DFT results

With PET-OMAD-S (machine-learned potential), we obtain for InScAl₂N₄ in #166 a formation energy per atom of -1.08 eV atom⁻¹.

With PET-OMAD-S (machine-learned potential), we obtain for HfZr2NbN4 in P-6m2 a formation energy per atom of -1.78 eV atom⁻¹.

With DFT-PBEsol, we obtain for InAl₂As₃ in #156 a formation energy per atom of -0.33 eV atom⁻¹.

With DFT-r2SCAN, we obtain for AlCu₃ in #187 a formation energy per atom of -0.06 eV atom⁻¹. Experimentally, AlCu3 (phase not stated) has a formation enthalpy of -16.8 kcal/mol, or -0.182 eV/atom (298 K).

With PBE+D4, we obtain for Ga₂AlNAs₂ in #119 (remark: doubtful: it includes the strain energy of another functional's geometry) a formation energy per atom of -0.18 eV atom⁻¹.

Calculations on TaMoW₂ in #123 with DFT-r2SCAN yield a formation energy per atom of -0.08 eV atom⁻¹.

Calculations on NbNi₂Al in #225 with DFT (LDA) yield a formation energy per atom of -0.47 eV atom⁻¹.

Calculations on TaAl3 in P4/mmm with PET-OMAD-S (machine-learned potential) yield a formation energy per atom of -0.11 eV atom⁻¹. Experimentally, TaAl3 (I4/mmm) has a formation enthalpy of -95.3 kJ/mol, or -0.247 eV/atom (298 K, Knudsen effusion mass spectrometry).